Simulation summary

Within LAK with a full core hole on r2SCAN geometries, an O atom (neighbours Ga at 1.80 Å (which has 4 O), Zn at 1.91 Å (4 O), In at 2.39 Å (5 O)) in amorphous phase of In-Ga-Zn-O with 1:4:1 cation stoichiometry (pristine structure from quench run 8, 1 eV line broadening, absolute energy scale set by the measured peak of ZnO) (remark: not checked against measurements; a learned potential made the glass) is found to have a peak cross-section of the O K-edge absorption (1st of 5 peaks) of 0.93 Mb, a peak cross-section of the O K-edge absorption (2nd of 5 peaks) of 0.91 Mb, a peak cross-section of the O K-edge absorption (3rd of 5 peaks) of 0.64 Mb, a peak cross-section of the O K-edge absorption (4th of 5 peaks) of 0.44 Mb and a peak cross-section of the O K-edge absorption (5th of 5 peaks) of 0.43 Mb. An O atom (neighbours Ga at 1.82 Å (which has 4 O), Ga at 1.83 Å (4 O), Zn at 2.03 Å (4 O)) in amorphous Ga-Zn oxide (Ga:Zn = 2:1) (defect-free, quenched sample 3, 1 eV broadening, energy scale calibrated to ZnO's measured peak) was studied in r2SCAN with a full core hole (remark: not checked against measurements; a learned potential made the glass), where its peak cross-section of the O K-edge absorption (1st of 4 peaks) equals 1.00 Mb, its peak cross-section of the O K-edge absorption (2nd of 4 peaks) equals 0.97 Mb, its peak cross-section of the O K-edge absorption (3rd of 4 peaks) equals 0.65 Mb and its peak cross-section of the O K-edge absorption (4th of 4 peaks) equals 0.43 Mb. An O atom (of a hydroxyl; neighbours In at 2.26 Å (which has 6 O), In at 2.30 Å (5 O), In at 2.33 Å (6 O); H at 1.007 Å; 1.01 Å from the defect) at interstitial H (charge +1; as a hydroxyl; nearest metals In at 2.6 Å, In at 2.7 Å, In at 2.8 Å, In at 2.9 Å and In at 3.0 Å) in a-InZnO (In:Zn = 5:1) (spectrum broadened by 1 eV, photon energies calibrated using the experimental ZnO peak) was studied in r2SCAN with half a core hole (remark: not checked against measurements; a learned potential made the glass), where its peak cross-section of the O K-edge absorption (1st of 3 peaks) equals 0.86 Mb, its peak cross-section of the O K-edge absorption (2nd of 3 peaks) equals 1.46 Mb and its peak cross-section of the O K-edge absorption (3rd of 3 peaks) equals 0.48 Mb. An O atom (neighbours Zn at 1.97 Å (which has 4 O), In at 2.04 Å (6 O), In at 2.09 Å (5 O)) in amorphous In-Ga-Zn oxide (In:Ga:Zn = 2:1:2) (defect-free, quenched sample 6, 1 eV broadening, energy scale calibrated to ZnO's measured peak) was studied in r2SCAN with a full core hole (remark: not checked against measurements; a learned potential made the glass), where its peak cross-section of the O K-edge absorption (1st of 4 peaks) equals 0.97 Mb, its peak cross-section of the O K-edge absorption (2nd of 4 peaks) equals 0.86 Mb, its peak cross-section of the O K-edge absorption (3rd of 4 peaks) equals 0.79 Mb and its peak cross-section of the O K-edge absorption (4th of 4 peaks) equals 0.44 Mb. Within r2SCAN with half a core hole, an O atom (neighbours Ga at 1.83 Å (which has 4 O), Ga at 1.90 Å (4 O), Zn at 1.95 Å (4 O)) in amorphous Ga-Zn oxide (Ga:Zn = 5:1) (defect-free, quenched sample 7, 1 eV broadening, energy scale calibrated to ZnO's measured peak) (remark: not checked against measurements; a learned potential made the glass) is found to have a peak cross-section of the O K-edge absorption (the only peak) of 1.50 Mb. Within LAK with a full core hole on r2SCAN geometries, the mean spectrum of 8 random O atoms in a-InGaO (In:Ga = 1:5) (pristine structure from quench run 6, 1 eV line broadening, absolute energy scale set by the measured peak of ZnO) (remark: not checked against measurements; a learned potential made the glass) is found to have a peak cross-section of the O K-edge absorption (the only peak) of 1.10 Mb. Within LAK with a full core hole on r2SCAN geometries, an O atom (neighbours Ga at 1.88 Å (which has 5 O), Zn at 1.95 Å (4 O), In at 2.11 Å (6 O); 2.21 Å from the defect) at an O vacancy (charge +2; the missing O was bonded to 1 In and 2 Ga; nearest metals Ga at 2.1 Å, Ga at 2.2 Å, In at 2.8 Å, In at 3.4 Å and In at 3.5 Å) in amorphous phase of In-Ga-Zn-O with 3:1:1 cation stoichiometry (spectrum broadened by 1 eV, photon energies calibrated using the experimental ZnO peak) (remark: not checked against measurements; a learned potential made the glass) is found to have a peak cross-section of the O K-edge absorption (1st of 2 peaks) of 0.97 Mb and a peak cross-section of the O K-edge absorption (2nd of 2 peaks) of 0.76 Mb. Within r2SCAN with a full core hole, an O atom (neighbours Ga at 1.93 Å (which has 4 O), Ga at 1.93 Å (4 O), Zn at 1.99 Å (4 O), Zn at 2.16 Å (4 O); 1.76 Å from the defect) at an O vacancy (charge +2; the missing O was bonded to 1 In, 1 Ga and 2 Zn; nearest metals Ga at 2.0 Å, Zn at 2.1 Å, Zn at 2.5 Å, In at 2.7 Å and Ga at 3.5 Å) in amorphous phase of In-Ga-Zn-O with 1:3:2 cation stoichiometry (spectrum broadened by 1 eV, photon energies calibrated using the experimental ZnO peak) (remark: not checked against measurements; a learned potential made the glass; includes a lasting rearrangement of the glass) is found to have a peak cross-section of the O K-edge absorption (1st of 3 peaks) of 1.78 Mb, a peak cross-section of the O K-edge absorption (2nd of 3 peaks) of 0.70 Mb and a peak cross-section of the O K-edge absorption (3rd of 3 peaks) of 0.44 Mb. An O atom (neighbours Ga at 1.79 Å (which has 4 O), Zn at 1.87 Å (4 O), Zn at 1.93 Å (4 O)) in a-GaZnO (Ga:Zn = 1:2) (pristine structure from quench run 2, 1 eV line broadening, absolute energy scale set by the measured peak of ZnO) was studied in LAK with a full core hole on r2SCAN geometries (remark: not checked against measurements; a learned potential made the glass), where its peak cross-section of the O K-edge absorption (1st of 2 peaks) equals 1.03 Mb and its peak cross-section of the O K-edge absorption (2nd of 2 peaks) equals 0.36 Mb. An O atom (neighbours Ga at 1.81 Å (which has 4 O), In at 2.05 Å (6 O), In at 2.08 Å (6 O); 3.52 Å from the defect) at an O vacancy (charge +2; the missing O was bonded to 2 In and 1 Ga; nearest metals Ga at 1.9 Å, In at 2.5 Å, In at 2.8 Å, In at 3.2 Å and In at 3.6 Å) in a-InGaO (In:Ga = 2:1) (spectrum broadened by 1 eV, photon energies calibrated using the experimental ZnO peak) was studied in r2SCAN with a full core hole (remark: not checked against measurements; a learned potential made the glass; includes a lasting rearrangement of the glass), where its peak cross-section of the O K-edge absorption (1st of 2 peaks) equals 0.96 Mb and its peak cross-section of the O K-edge absorption (2nd of 2 peaks) equals 0.88 Mb. Within LAK with a full core hole on r2SCAN geometries, an O atom (neighbours Zn at 1.91 Å (which has 4 O), Zn at 1.97 Å (4 O), In at 2.02 Å (6 O)) in InGaZnO4 quenched into the amorphous state at 3 K ps⁻¹ (1 eV broadening applied, energies calibrated with the experimental ZnO peak, for defect-free quenched realization 2 after reorganising to a lower-energy structure) (remark: not checked against measurements; a learned potential made the glass) is found to have a peak cross-section of the O K-edge absorption (1st of 5 peaks) of 0.91 Mb, a peak cross-section of the O K-edge absorption (2nd of 5 peaks) of 0.71 Mb, a peak cross-section of the O K-edge absorption (3rd of 5 peaks) of 0.68 Mb, a peak cross-section of the O K-edge absorption (4th of 5 peaks) of 0.43 Mb and a peak cross-section of the O K-edge absorption (5th of 5 peaks) of 0.38 Mb. An O atom (neighbours Zn at 2.01 Å (which has 4 O), Zn at 2.04 Å (5 O), In at 2.12 Å (5 O), In at 2.15 Å (5 O); 2.12 Å from the defect) at an O vacancy (charge +2; the missing O was bonded to 1 In, 1 Ga and 2 Zn; nearest metals Zn at 1.8 Å, In at 2.1 Å, Zn at 2.5 Å, Ga at 2.7 Å and Zn at 3.1 Å) in amorphous phase of In-Ga-Zn-O with 2:1:3 cation stoichiometry (spectrum broadened by 1 eV, photon energies calibrated using the experimental ZnO peak) was studied in r2SCAN with half a core hole (remark: not checked against measurements; a learned potential made the glass; includes a lasting rearrangement of the glass), where its peak cross-section of the O K-edge absorption (1st of 5 peaks) equals 1.05 Mb, its peak cross-section of the O K-edge absorption (2nd of 5 peaks) equals 0.60 Mb, its peak cross-section of the O K-edge absorption (3rd of 5 peaks) equals 0.58 Mb, its peak cross-section of the O K-edge absorption (4th of 5 peaks) equals 0.71 Mb and its peak cross-section of the O K-edge absorption (5th of 5 peaks) equals 0.58 Mb. An O atom (neighbours Ga at 1.82 Å (which has 4 O), Zn at 1.88 Å (4 O), Zn at 1.96 Å (4 O)) in amorphous phase of In-Ga-Zn-O with 1:1:4 cation stoichiometry (pristine structure from quench run 6, 1 eV line broadening, absolute energy scale set by the measured peak of ZnO) was studied in LAK with a full core hole on r2SCAN geometries (remark: not checked against measurements; a learned potential made the glass), where its peak cross-section of the O K-edge absorption (1st of 2 peaks) equals 0.70 Mb and its peak cross-section of the O K-edge absorption (2nd of 2 peaks) equals 1.20 Mb. An O atom (neighbours In at 1.99 Å (which has 4 O), In at 2.02 Å (5 O), Ga at 2.05 Å (5 O); 2.85 Å from the defect) at an O vacancy (charge +2; the missing O was bonded to 1 In and 2 Ga; nearest metals Ga at 2.4 Å, In at 2.5 Å, Ga at 2.5 Å, In at 3.1 Å and Ga at 3.6 Å) in a-InGaO (In:Ga = 1:2) (spectrum broadened by 1 eV, photon energies calibrated using the experimental ZnO peak) was studied in r2SCAN with half a core hole (remark: not checked against measurements; a learned potential made the glass; includes a lasting rearrangement of the glass), where its peak cross-section of the O K-edge absorption (1st of 4 peaks) equals 0.73 Mb, its peak cross-section of the O K-edge absorption (2nd of 4 peaks) equals 0.67 Mb, its peak cross-section of the O K-edge absorption (3rd of 4 peaks) equals 0.70 Mb and its peak cross-section of the O K-edge absorption (4th of 4 peaks) equals 0.77 Mb. An O atom (neighbours In at 2.08 Å (which has 5 O), In at 2.18 Å (5 O), In at 2.24 Å (6 O), In at 2.53 Å (6 O); 1.98 Å from the defect) at an O vacancy (charge +2; the missing O was bonded to 3 In; nearest metals In at 2.0 Å, In at 2.0 Å, In at 2.2 Å, In at 3.4 Å and In at 3.4 Å) in amorphous In-Zn oxide (In:Zn = 2:1) (1 eV broadening, energy scale calibrated to ZnO's measured peak) was studied in r2SCAN with half a core hole (remark: not checked against measurements; a learned potential made the glass), where its peak cross-section of the O K-edge absorption (1st of 4 peaks) equals 1.18 Mb, its peak cross-section of the O K-edge absorption (2nd of 4 peaks) equals 0.99 Mb, its peak cross-section of the O K-edge absorption (3rd of 4 peaks) equals 0.62 Mb and its peak cross-section of the O K-edge absorption (4th of 4 peaks) equals 0.46 Mb. Within r2SCAN with a full core hole, an O atom (neighbours Ga at 1.92 Å (which has 4 O), In at 2.03 Å (4 O), In at 2.11 Å (5 O), Zn at 2.38 Å (5 O)) in amorphous phase of In-Ga-Zn-O with 4:2:3 cation stoichiometry (pristine structure from quench run 6, 1 eV line broadening, absolute energy scale set by the measured peak of ZnO) (remark: not checked against measurements; a learned potential made the glass) is found to have a peak cross-section of the O K-edge absorption (1st of 2 peaks) of 0.73 Mb and a peak cross-section of the O K-edge absorption (2nd of 2 peaks) of 0.94 Mb. An O atom (neighbours Ga at 1.87 Å (which has 4 O), Ga at 1.90 Å (5 O), Zn at 1.96 Å (4 O)) in a-GaZnO (Ga:Zn = 1:1) (pristine structure from quench run 2, 1 eV line broadening, absolute energy scale set by the measured peak of ZnO) was studied in r2SCAN with half a core hole (remark: not checked against measurements; a learned potential made the glass), where its peak cross-section of the O K-edge absorption (1st of 3 peaks) equals 1.17 Mb, its peak cross-section of the O K-edge absorption (2nd of 3 peaks) equals 1.10 Mb and its peak cross-section of the O K-edge absorption (3rd of 3 peaks) equals 0.73 Mb. Within r2SCAN with a full core hole, the mean spectrum of 8 random O atoms in amorphous phase of In-Ga-Zn-O with 3:2:1 cation stoichiometry (pristine structure from quench run 2, 1 eV line broadening, absolute energy scale set by the measured peak of ZnO) (remark: not checked against measurements; a learned potential made the glass) is found to have a peak cross-section of the O K-edge absorption (1st of 2 peaks) of 0.90 Mb and a peak cross-section of the O K-edge absorption (2nd of 2 peaks) of 0.77 Mb. Within r2SCAN with a full core hole, an O atom (neighbours Zn at 1.95 Å (which has 4 O), Zn at 1.96 Å (4 O), Zn at 1.98 Å (4 O), Zn at 2.04 Å (4 O)) in a-InZnO (In:Zn = 1:5) (pristine structure from quench run 1, 1 eV line broadening, absolute energy scale set by the measured peak of ZnO) (remark: not checked against measurements; a learned potential made the glass) is found to have a peak cross-section of the O K-edge absorption (1st of 2 peaks) of 1.26 Mb and a peak cross-section of the O K-edge absorption (2nd of 2 peaks) of 0.43 Mb. An O atom (neighbours Ga at 1.84 Å (which has 4 O), Ga at 1.86 Å (5 O), Ga at 2.04 Å (5 O)) in a-Ga2O3 (pristine structure from quench run 5, 1 eV line broadening, absolute energy scale set by the measured peak of ZnO) was studied in r2SCAN with half a core hole (remark: not checked against measurements; a learned potential made the glass), where its peak cross-section of the O K-edge absorption (1st of 3 peaks) equals 1.38 Mb, its peak cross-section of the O K-edge absorption (2nd of 3 peaks) equals 0.87 Mb and its peak cross-section of the O K-edge absorption (3rd of 3 peaks) equals 0.94 Mb. An O atom (neighbours Zn at 2.03 Å (which has 5 O), In at 2.15 Å (5 O), In at 2.16 Å (6 O), In at 2.21 Å (5 O)) in amorphous phase of In-Ga-Zn-O with 5:1:6 cation stoichiometry (pristine structure from quench run 5, 1 eV line broadening, absolute energy scale set by the measured peak of ZnO) was studied in r2SCAN with a full core hole (remark: not checked against measurements; a learned potential made the glass), where its peak cross-section of the O K-edge absorption (1st of 4 peaks) equals 0.90 Mb, its peak cross-section of the O K-edge absorption (2nd of 4 peaks) equals 0.84 Mb, its peak cross-section of the O K-edge absorption (3rd of 4 peaks) equals 0.69 Mb and its peak cross-section of the O K-edge absorption (4th of 4 peaks) equals 0.37 Mb. Within r2SCAN with half a core hole, an O atom (neighbours Ga at 1.81 Å (which has 4 O), Zn at 1.93 Å (4 O), Zn at 1.96 Å (4 O)) in a-GaZnO (Ga:Zn = 1:5) (pristine structure from quench run 4, 1 eV line broadening, absolute energy scale set by the measured peak of ZnO) (remark: not checked against measurements; a learned potential made the glass) is found to have a peak cross-section of the O K-edge absorption (1st of 3 peaks) of 0.96 Mb, a peak cross-section of the O K-edge absorption (2nd of 3 peaks) of 1.18 Mb and a peak cross-section of the O K-edge absorption (3rd of 3 peaks) of 0.53 Mb. An O atom (neighbours In at 2.03 Å (which has 6 O), In at 2.07 Å (5 O), In at 2.10 Å (6 O)) in a-InZnO (In:Zn = 1:3) (pristine structure from quench run 7, 1 eV line broadening, absolute energy scale set by the measured peak of ZnO) was studied in r2SCAN with half a core hole (remark: not checked against measurements; a learned potential made the glass), where its peak cross-section of the O K-edge absorption (1st of 3 peaks) equals 0.88 Mb, its peak cross-section of the O K-edge absorption (2nd of 3 peaks) equals 1.17 Mb and its peak cross-section of the O K-edge absorption (3rd of 3 peaks) equals 0.44 Mb.